Computed values

rev-vdW-DF2 predicts that the band of the Al-O stretch of O bonded to Al and Hf (one mode per cell) at the reacting site after the step HfCl3* → HfCl2* + Cl* (earlier: HfCl4 dissociates at its bond to Cl) on bare (0001) surface of α-Al₂O₃ (1.4 nm² supercell) (remark: not checked against measurements; other bonds also changed, which the equation doesn't show; the product may have lower forms; less sure, as it couples to atoms that were held) has an infrared intensity I⊥ (per cell, field perpendicular to the surface plane) of 62 km/mol. r²SCAN+rVV10 gives the band of the rock of CH3 bonded to C (mixed with the C-C stretch of CH3 bonded to C; the 3rd highest in wavenumber of 3 such; one mode per cell) at the reacting site after the step O-H* + SiMe3(NEt2) → O-SiMe2(NEt2)* + CH4 on α-cristobalite SiO₂(101) with a single-silanol density of 4.9 nm⁻² (1.6 nm² supercell) (remark: not checked against measurements; the product may have lower forms) an infrared intensity I⊥ (per cell, field perpendicular to the surface plane) of 7.6 km/mol. PBEsol predicts that the band of the bend of OH bonded to two Zn (mixed with the bend of OH bonded to Al and In; bend of OH bonded to Ga; the higher in wavenumber of 2 such; one mode per cell) at the reacting site before the step O-AlCl2* + H2O → O-AlCl(OH)* + HCl (earlier: AlCl3 monomer binds at O-H and loses Cl as HCl) on a-InGaZnO₄ (6.9 OH/nm²) (1.2 nm² supercell) (remark: not checked against measurements; one small patch, and a learned potential made the glass) has an infrared intensity I⊥ (per cell, field perpendicular to the surface plane) of 4.7 km/mol. r²SCAN+rVV10 predicts that the band of the symmetric Si-Cl stretch of Cl bonded to Si (mixed with the Si-Si stretch of Si bonded to three Cl and Si; the higher in wavenumber of 2 such; one mode per cell) at the reacting site after the step SiHCl3(g) → SiCl3* + H* (at the two atoms of one dimer (bare Si and bare Si)) on clean Si(001)-2×1 (2.4 nm² cell) (remark: not checked against measurements; the product may have lower forms) has an infrared intensity I⊥ (per cell, field perpendicular to the surface plane) of 10 km/mol. r²SCAN+rVV10 predicts that the band of the Hf-Cl stretch of Cl bonded to Hf (one mode per cell) at the reacting site after the step O-H* + (O)2HfCl2* → (O)3HfCl* + HCl (earlier: HfCl4 binds at O-H and loses Cl as HCl, then the grafted group loses Cl as HCl to another O-H; one surface proton had also moved) on hydroxylated m-HfO₂(001) surface at a bridging OH coverage of 7.6 nm⁻² (1.1 nm² supercell) (remark: not checked against measurements; the product may have lower forms) has an infrared intensity I⊥ (per cell, field perpendicular to the surface plane) of 23 km/mol. PBEsol gives the band of the symmetric Mo-O stretch of O bonded to C and two Mo (mixed with the symmetric Mo-C stretch of C bonded to three Mo, O and W; one mode per cell) at the reacting site after the step W(CO)6 → W(CO)5* + CO* on bare Mo(110) surface (1.1 nm² supercell) (remark: not checked against measurements; the product may have lower forms) an infrared intensity I⊥ (per cell, field perpendicular to the surface plane) of 0.2 km/mol. PBEsol gives the band of the Hf-N stretch of NH2 bonded to Hf (mixed with the motion of the slab's own bonds; one mode per cell) at the reacting site after the step N-H* + N-Hf(NH2)3* → (N)2Hf(NH2)2* + NH3 (earlier: HfCl4 binds at N-H and loses Cl as HCl, then NH3 replaces the grafted group's Cl with NH2, releasing HCl (three times)) on (0001) surface of β-Si₃N₄ bearing 6.0 NH₂ and 6.0 NH per square nanometer (1.5 nm² supercell) (remark: not checked against measurements; the product may have lower forms; less sure, as it couples to atoms that were held) an infrared intensity I⊥ (per cell, field perpendicular to the surface plane) of 13 km/mol.